Simulation summary

r2SCAN predicts that BAs (space group F-43m) doped with Ge to 2.3×10²¹ cm⁻³ (6.25% substitution of As) (regularly spaced neutral dopants, constrained to the pristine r2SCAN cell, no SO coupling) (remark: the same calculation in HSE06 missed its lab check) has a hole conductivity effective mass of 0.385 m_e and an unscreened Drude plasma energy of 2.86 eV.
LAK on r2SCAN geometries gives Be-substituted SiGe (F-43m, 3.12% Be occupancy on the Ge site, 7.3×10²⁰ cm⁻³) (neutral dopants arranged periodically in an ordered alloy, fixed undoped r2SCAN cell, without spin-orbit interaction) (remark: the same calculation in HSE06 missed its lab check) a hole conductivity effective mass of 0.370 m_e and an unscreened Drude plasma energy of 2.34 eV.
r2SCAN gives BP (F-43m) with Be on 6.25% of the B sites (2.7×10²¹ cm⁻³) (periodic array of neutral dopants, at the undoped r2SCAN lattice, no spin-orbit coupling) (remark: the same calculation in HSE06 missed its lab check) a hole conductivity effective mass of 0.455 m_e and an unscreened Drude plasma energy of 2.85 eV.